Simulation summary

| compound | method | remark | segregation energy from the energetically most favorable site in bulk ruthenium (negative if exothermic) [eV] |
|---|---|---|---|
| Ti diffusion along the (11-23)[1-100] symmetric tilt grain boundary in hcp Ru | r²SCAN | this method missed its lab check | -0.82 |